Calculated properties

Ru(PF3)4 adsorbed on Ru(0001) precovered with 2.5 I per nm² (1.59 nm² cell) was studied in r2SCAN+rVV10//rev-vdW-DF2 (remark: the same calculation in rev-vdW-DF2 missed its lab check on clean surfaces; an adsorbed state may be short-lived; the layer has a lower arrangement that the search missed; the search may have missed a lower arrangement of the layer), where its formation energy taking Ru(s), HF(g), PH3(g) and H2(g) as the reference states equals -11.27 eV.

CCCHCHCHCC on the (100) surface of rhodium was studied in rev-vdW-DF2 (remark: this method missed its lab check), where its formation energy w.r.t. CH4(g) + H2(g) equals 6.74 eV.

SiHI2 adsorbate on the Ni/Si-terminated NiSi(111) surface carrying 1.9 C2H5C5H4 per nm² (1.54 nm² surface supercell) was studied in rev-vdW-DF2 (remark: this method missed its lab check on clean surfaces), where its formation energy w.r.t. HI(g) + SiH4(g) + H2(g) equals -2.84 eV.

Within DFT-HSE06, near-interface In vacancy in Al2O3/In0.5Ga0.5As(110) (2.6 Å into the In0.5Ga0.5As from interface 2, the lower (110) face of In0.5Ga0.5As against Al2O3, at a site bonded to 4 As, Fermi level at the VBM of In0.5Ga0.5As, against tetragonal In) (remark: one site in one model; includes a wider rearrangement of the stack; a hybrid's energy for a metal is a doubtful reference; not checked against measurements) is found to have a ΔHf (q = 0) of 2.45 eV.